LAK on r2SCAN geometries run on 3C-SiC (F-43m) with Ga on 1.56% of the C sites (7.6×10²⁰ cm⁻³), periodic array of neutral dopants, at the undoped r2SCAN lattice, no spin-orbit coupling (remark: not checked against measurements) finished: computed change in the band gap on doping (between the host-like band edges) = 0.118 eV
TASK on r2SCAN geometries run on InP (F-43m) with Cd on 6.25% of the In sites (1.2×10²¹ cm⁻³), periodic array of neutral dopants, at the undoped r2SCAN+rVV10 lattice, no spin-orbit coupling (remark: the same calculation in HSE06 missed its lab check) finished: computed change in the band gap on doping (between the host-like band edges) = -0.018 eV
DFT (r2SCAN) run on ZnO (P63mc) with Hf on 2.08% of the Zn sites (8.8×10²⁰ cm⁻³), periodic array of neutral dopants, at the undoped r2SCAN lattice, no spin-orbit coupling (remark: the same calculation in HSE06 missed its lab check) finished: computed change in the band gap on doping (between the host-like band edges) = -0.037 eV
DFT (r2SCAN) run on cubic SiC (3C, F-43m) with 3.12% of the silicon atoms replaced by bismuth (1.5×10²¹ cm⁻³), periodic dopants in charge state q = 0, undoped lattice parameters from r2SCAN, w/o SOC (remark: the same calculation in HSE06 missed its lab check) finished: computed change in the band gap on doping (between the host-like band edges) = 0.022 eV